Formula; Space group; Case; Functional; Surface formation energy [J/m2]
In4GeS3 (105); #139; -; DFT-r2SCAN; 0.41
Pd4Cu3 (11-1); #12; -; DFT-r2SCAN; 1.60
RbAg2CuTe2 (110); #12; -; r2SCAN+rVV10; 0.42
NbCuGa (001); #38; -; DFT-r2SCAN; 1.97
Ce2NiRh3 (11-20); #166; -; DFT-r2SCAN; 1.46
EuPd2Al3 (21-31); #191; -; DFT-r2SCAN; 1.32
Cu2ZnGeTe4; I-42m; (112) surface; DFT-r2SCAN; 0.39
NaCl-type thorium mononitride (100); -; -; DFT-r2SCAN; 1.25
La3SiBr3 (310); #214; -; DFT-r2SCAN; 0.50
In4Sb3Se; I-42m; (211) surface; r2SCAN+rVV10; 0.41
Pr2ScSi2; P4/mbm; (100) surface; DFT-r2SCAN; 1.23
HfCd7Sb16 (010); #23; -; r2SCAN+rVV10; 0.42
PbMg8Hg7Zn16S32; P-42m; (110) surface; DFT-r2SCAN; 0.43
ThTaC2 (014); #62; -; DFT-r2SCAN; 2.24
YNiIn2 (112); #63; spin-unpolarized; DFT-r2SCAN; 1.13
K2CdO2 (021); #60; -; DFT-r2SCAN; 0.51
calcium tetraboride (101); #127; -; DFT (LDA); 2.36
TiMoTc; Cmcm; (001) surface; r2SCAN+rVV10; 3.24
TiSnO4 (100); #109; -; DFT-r2SCAN; 0.83
PmAg4Cd (100); #216; -; DFT-r2SCAN; 1.09
titanium phosphide (10-11); #194; -; r2SCAN+rVV10; 1.86
Ta5Te2; I4/mmm; (001) surface; r2SCAN+rVV10; 0.27
HgGeSb2; I-42d; (101) surface; r2SCAN+rVV10; 0.51
Zr8In4CN3 (01-11); #164; -; DFT-r2SCAN; 1.65